Calculated properties

| formula | symmetry | case | functional | remark | result |
|---|---|---|---|---|---|
| InAl$_{3}$AsBi$_{3}$ (010) surface | Cm, monoclinic | t$_{film}$ = 4.4 Å | HSE06 | - | theoretical E$_{g}$ (direct) 1.990 eV |
| SiGe$_{2}$N$_{4}$ (010) surface | P2$_{1}$/m, monoclinic | t$_{film}$ = 4.5 Å | PBEsol | - | ionization potential 6.03 eV |
| MgCdTe2 | P3m1 | - | LDA | doubtful: it includes the strain energy of another functional's geometry | ΔE$_{f}$ -0.53 eV atom⁻¹ |
| rock-salt ScN | Fm-3m | (001) surface, 8.9 Å film | PBE | - | EA 3.48 eV |
| RbW$_{2}$O$_{6}$ | Fd$\bar{3}$m, cubic | - | LDA | - | ΔE$_{f}$ -2.48 eV atom⁻¹ |
| BiSbSe$_{2}$Te | R3m, rhombohedral | sheet, 2 layers thick | PBE+D3(BJ) | - | avg. NN distance r$_{NN}$ 2.900 Å; separation of the outermost nuclei along the surface normal 16.86 Å; mean interlayer distance 9.638 Å |
| RuNi | R$\bar{3}$m, rhombohedral | substitutional Pt impurity at the Ni site, 1/16 substitution | SevenNet-0 (machine-learned potential) | - | ΔE$_{sub}$ -0.17 eV |
| VWCrN$_{3}$ | P3m1, trigonal | substitutional C impurity at the N site (next to 3 Cr and 3 W), C doping level: 16.7% | r²SCAN | - | DOS within ~0.4 eV of E$_{F}$ 0.515 states/eV per atom |
| TiSnS$_{4}$ (110) surface | Imma, orthorhombic | t$_{film}$ = 7.5 Å | PBEsol | - | E$_{surf}$ 0.36 J/m^2 |
| L10 PdAu | P4/mmm, tetragonal | - | r²SCAN | - | K$_{0}$ 170 GPa |
| SrSn$_{2}$Pb | P4/mmm, tetragonal | - | MACE-MPA-0 (machine-learned potential) | - | K$_{0}$ 35 GPa |
| tetragonal BiOI | P4/nmm | sheet, 2 layers | r2SCAN+D3(BJ) | - | cleaving energy 0.27 J/m^2 |
| InPN$_{2}$O | Cm, monoclinic | - | PBEsol | - | ΔE$_{f}$ -0.62 eV atom⁻¹ |
| InAlGa2O6 | Cm | - | PBEsol | - | harmonic average of the effective mass of holes over crystal directions 2.843 m_0; E$_{mix}$ (ref. InGa$_{3}$O$_{6}$ and InAl$_{3}$O$_{6}$, both Cm) -0.675 meV atom⁻¹ |
| RbFeS$_{2}$ (001) surface | C2/c, monoclinic | t$_{film}$ = 4.8 Å | r²SCAN | - | total magnetic moment per atom 0.75 Bohr magnetons per atom |
| ZrPtSi2 | Pmn21 | (010) surface, 11.5 Å film | rev-vdW-DF2 | doubtful: it includes the strain energy of another functional's geometry | E$_{surf}$ 1.94 J/m^2 |
| Ti$_{3}$MoSi$_{2}$C$_{6}$ (100) surface | C2, monoclinic | t$_{film}$ = 4.8 Å | PET-OMAD-S (machine-learned potential) | - | E$_{surf}$ 1.75 J/m^2 |
| Mg$_{3}$S$_{2}$Se | C2/m, monoclinic | substitutional As impurity at the S site, +2% biaxial strain in the (11$\bar{2}$0) plane (cubic {110}), 1 in 8 substituted | LDA | - | ΔE$_{sub}$ 3.23 eV |
| SiSn (11$\bar{2}$0) surface | P6$_{3}$mc, hexagonal | H-terminated 4.2 Å slab | MS2 | doubtful: it includes the strain energy of another functional's geometry | surface energy referenced to the bulk and molecular H$_{2}$ 0.195 J/m^2 |
| Fe$_{2}$Ni$_{3}$ | C2/m, monoclinic | - | PET-OMat-S (machine-learned potential) | - | lowest zone-center optical phonon frequency (negative if imaginary) 145.0 cm-1 |
| Sr$_{3}$Ti$_{2}$RuO$_{9}$ | P$\bar{3}$m1, trigonal | - | r²SCAN | - | K$_{0}$ 191 GPa |
| InGa$_{3}$AlAs$_{5}$ | Cm, monoclinic | - | PET-OMAD-S (machine-learned potential) | - | polycrystalline shear modulus in the Voigt-Reuss-Hill approximation 32.88 GPa; modulus of elasticity (Hill average) 83.63 GPa |
| In4GaAlSb6 | Pm | neutral Sb-on-In antisite (site 4 of 4), 24-atom cell | r²SCAN | - | mean outward relaxation of the nearest neighbours around the defect 0.106 Å; largest displacement magnitude among host-lattice atoms 0.202 Å |
| TaNb$_{2}$N$_{3}$ | R32, rhombohedral | - | PBE | - | E$_{mix}$ (ref. TaN and NbN, both P$\bar{6}$m2) -3.055 meV atom⁻¹ |
| ZrTiCu$_{2}$ | Cm, monoclinic | - | r²SCAN | doubtful: it includes the strain energy of another functional's geometry | ΔE$_{f}$ -0.08 eV atom⁻¹ |
| In2GaAlP4 | Pmm2 | neutral P vacancy (next to 2 Ga and 2 In), 32-atom cell, from the pure elements | PET-OMat-S (machine-learned potential) | - | E$_{form}$ 2.29 eV |
| Al$_{2}$NP (10$\bar{1}$0) surface | R$\bar{3}$m, rhombohedral | t$_{film}$ = 4.6 Å | revPBE | doubtful: the k-mesh, or the interpolation on it, may be too coarse | DOS within ~0.2 eV of E$_{F}$ 0.309 states/eV per atom |
| Co | Fm-3m | (001) surface, 3.5 Å film | PBEsol | - | total magnetic moment per atom 1.79 Bohr magnetons per atom |
| GeSi$_{7}$ | R3m, rhombohedral | substitutional P impurity at the Si site (site 6 of 7), 1/28 substitution | PBE | - | lattice constant a 3.888 Å; c 37.84 Å; average of the 4 shortest interatomic distances from the doping site 2.370 Å; change in cell volume per atom -0.740 % |
| B20 MnSi (001) surface | - | t$_{film}$ = 4.5 Å | LDA | doubtful: it includes the strain energy of another functional's geometry | E$_{surf}$ 2.83 J/m^2 |
| Co$_{3}$Cu | I4/mmm, tetragonal | - | MEAM (force field) | - | average volume per atom 11.4 A^3/atom |
| beta-HgS | F$\bar{4}$3m, cubic | substitutional Te impurity at the S site, 1/16 substitution | PET-MAD-S 1.6 (machine-learned potential) | - | ΔE$_{sub}$ 0.23 eV |